First-principles data

Calculations on rhombohedral CrRbSe$_2$ (11-20) (R-3m) (5.7 Å thick layer) with mBEEF yield a largest spin moment on one atom of 3.456 μB.